Simulation summary

Crystal & Symmetry & System & Functional & Lattice constant a [Å] & Lattice constant c [Å] & Mean distance from the doped site to its 4 nearest neighbours [Å] & Change in volume per atom [%] \\
\hline
SnSiTe & P4/nmm & P substituting for Te, 1 in 8 & r2SCAN+rVV10 & 3.695 & 10.75 & 2.713 & -2.131 \\